Computed values

Crystal, Space group, Theory, Result
Er2Ni12As7, P-6, r²SCAN, 11 component of the elastic stiffness tensor in Voigt notation 244 GPa; 12 component of the elastic stiffness tensor in Voigt notation 134 GPa; 13 component of the elastic stiffness tensor in Voigt notation 119 GPa; 33 component of the elastic stiffness tensor in Voigt notation 233 GPa; 44 component of the elastic stiffness tensor in Voigt notation 47.3 GPa
KVS3, P21/m, r2SCAN+rVV10, shortest V–S bond length 2.07 Å; shortest K–S bond length 3.22 Å